DFT results

DFT (LDA) run on Sb2B2P3As (P3m1) finished: density of states N(E) averaged over approximately EF ± 0.2 eV = 0.234 states/eV per atom
MS1 run on cubic FeZn₇ (Fm3̄m) finished: density of states N(E) averaged over approximately EF ± 0.2 eV = 0.259 states/eV per atom, spin polarization near EF = -17.68 %, largest local magnetic moment (spin contribution) = 2.167 Bohr magnetons